We ran RPBE on a regular Al-O bond near the interface of Al2O3 on Ge(001) (0.9 Å into the amorphous Al2O3 from interface 1, the upper (001) face of Ge against Al2O3, total charge 0, reaction: Al-O + H2O → Al-OH + H-O) (remark: one path at one site in one model; an end point may not be fully relaxed; more than one step, with one saddle converged; the path dips below its start; not checked against measurements) and found that its forward activation energy is 0.71 eV. When a Mn interstitial defect in Al7BN8 (space group Cm) (alloy with an ordered atomic arrangement) is calculated with DFT-r2SCAN (remark: a lower state may be missing), the Mn site-projected magnetic moment inside the PAW augmentation sphere, defect charge +3 is 3.48 μB, the Mn site-projected magnetic moment inside the PAW augmentation sphere, defect charge +2 is 4.15 μB, the Mn site-projected magnetic moment inside the PAW augmentation sphere, defect charge +1 is 3.49 μB and the Mn site-projected magnetic moment inside the PAW augmentation sphere, defect charge -1 is 2.54 μB. When a defect pair of Ag substituting for Zn and Na substituting for Zn in wurtzite ZnO (space group P63mc) (Q = -1, S = 1/2, point group ~Cs) is calculated with PBEsol on HSE06 geometries (remark: sensitive to the k-mesh), the net unpaired spin on all silver atoms combined is 0.33 electrons, the net unpaired spin on all sodium atoms combined is 0.00 electrons, the net unpaired spin on all oxygen atoms combined is 0.60 electrons and the net unpaired spin on all zinc atoms combined is 0.07 electrons. When HfCp(NMe2)3 adsorbed on bare GaAs(110) (associative (non-dissociative) adsorption at 0.74 nm⁻²) is calculated with RPBE-D3//r2SCAN+rVV10 (remark: the same calculation in r2SCAN+rVV10 missed its lab check), the adsorption energy E_ads (negative = exothermic) is -1.04 eV. We ran r2SCAN + a Boltzmann size-effect model on Ni4W (space group I4/m) ((101) single crystal, in-plane transport perpendicular to [11-1], fully diffuse surface scattering (p = 0)) (remark: not checked against measurements; its bulk resistivity comes from a calculation that missed its lab check) and found that its ρ_film (5 nm, 295 K) is 47.0 μΩ·cm, its ρ_film (10 nm, 295 K) is 38.8 μΩ·cm and its ρ_film (20 nm, 295 K) is 34.7 μΩ·cm. When a C atom (bonded to H, C and 2 Co, and to 3 Mo of the surface) of intact adsorbed dicobalt hexacarbonyl tert-butylacetylene on Mo(110) (clean surface) (coverage = 0.65/nm2) is calculated with PBEsol ΔSCF on r2SCAN+rVV10 geometries (remark: not checked against measurements; partly dissociated, with a bond stretched by over 18%), the core-level C 1s binding-energy shift (relative to C bonded to H, C and 2 Co in gaseous CCTBA, after adding the adsorbate-free surface's work function) is -1.10 eV. We ran r2SCAN+rVV10 on a short-circuited W(110)/wurtzite Ga0.67Sc0.33N(0001)/W(110) capacitor (8 cation planes, ordered, zigzag minority-cation chains, bcc W matched to film, single domain) (remark: not checked against measurements) and found that its electrode ε2 (lower principal value, matched to film, tensile +) is -3.7 % and its maximum in-plane principal strain applied to the electrode to match the film (positive for tension) is 4.8 %. We ran rev-vdW-DF2 on an ordered monolayer of the alcohol C18H38O (R-OH → RO* + ½ H2, R = octadecyl) on unmodified iridium (111) (4.49 × 10¹⁴ molecules/cm², 2 per cell) (remark: this kind of calculation missed its lab check; such changes were mostly too negative) and found that its work function shift relative to the uncoated surface is -1.72 eV. When a gain peak (mostly the Si-O stretch of O bonded to Hf and Si) in the infrared difference spectrum (after less before, reacting groups only, field normal to the surface, 20 cm-1 line width) of the step O-H* + Hf(OiPr)4 → O-Hf(OiPr)3* + iPrOH on hydroxylated α-cristobalite SiO2(101) (single silanols, 4.9 OH/nm²) (in-plane cell area of 1.6 nm²) is calculated with r2SCAN+rVV10 (remark: not checked against measurements; the product may have lower forms), the increase in infrared intensity per cell (equivalent single line of the same height) is 270 km/mol. When a Ga atom (bonded to 4 O at 1.83 to 1.93 Å) in a-In-Ga-O (cation ratio In:Ga = 2:1) (non-defective cell, melt-quench realization 6) is calculated with LAK on r2SCAN geometries (remark: such values missed their lab check; a learned potential made the glass), the ⁷¹Ga QCC (C_Q) is 27.5 MHz. When Ar diffusing interstitially in Ti (space group P63/mmc) (fastest in-plane direction within (001), 1 bar Ar, dilute limit, no compound formation) is calculated with r2SCAN + harmonic transition-state theory (remark: not checked against measurements), the log₁₀[Φ/(atoms m⁻¹ s⁻¹)] at 100 °C is -79.5, the log₁₀[Φ/(atoms m⁻¹ s⁻¹)] at 400 °C is -36.9 and the log₁₀[Φ/(atoms m⁻¹ s⁻¹)] at 800 °C is -17.0. We ran r2SCAN+rVV10 on Co(CO)3(NO) on Si(111) terminated by one H atom per surface Si atom (associative (non-dissociative) adsorption at 0.87 nm⁻²) and found that its closest nonbonded contact between adsorbate O and surface H is 2.73 Å. We ran DFT-r2SCAN on a defect pair of Cl substituting for O and a H interstitial defect in cuprite Cu2O (charge -2, C1 symmetry, local vibrational mode: the 2nd highest of 3, mainly a stretch of Cu-H) (remark: the structure may be metastable in r2SCAN) and found that its H→D isotope shift of the defect's harmonic vibrational frequency is -329.3 cm-1 and its harmonic H/D frequency ratio with the defect's H replaced by D is 1.398. When the metathesis reaction In(C2H5)F2 + Zn(C2H5)2 → In(C2H5)2F + Zn(C2H5)F in the gas phase is calculated with transition-state theory with Eckart tunneling on ωB97M-V//ωB97X-D3(BJ) (remark: not checked against measurements; overstated, as the saddle lies below the reactants; the pair may be trapped as a complex), the decadic logarithm of the reaction rate constant in cm³ per molecule per second at 100 °C in the high-pressure limit is -9.8, the decadic logarithm of the reaction rate constant in cm³ per molecule per second at 200 °C in the high-pressure limit is -10.8, the decadic logarithm of the reaction rate constant in cm³ per molecule per second at 300 °C in the high-pressure limit is -11.7 and the decadic logarithm of the reaction rate constant in cm³ per molecule per second at 400 °C in the high-pressure limit is -12.3. When the reaction N-H* + SiH2(NEt2)2 → N-SiH2(NEt2)* + HNEt2 (first ligand exchange) on TiN(111) capped by a complete NH layer occupying the next N layer's sites (A = 0.93 nm² per surface cell) is calculated with RPBE//r2SCAN+rVV10 (remark: not checked against measurements; the by-product is still bonded), the energy of reaction from isolated reactants to adsorbed products, before any product desorbs is 1.97 eV and the desorption energy of the gaseous product is -0.96 eV. We ran RPBE//r2SCAN+rVV10 on the ligand transfer F* + Sn(acac)2 → acac* + SnF(acac), which hands acac to a top Al atom (originally bonded to 5 F) on α-AlF3(01-12) at its fivefold site (1.92 nm² cell) (remark: not checked against measurements) and found that its E(most strongly bound state found) − E(separated reactants) is -1.80 eV and its reaction energy from the most strongly bound state found to the separated products is 0.93 eV.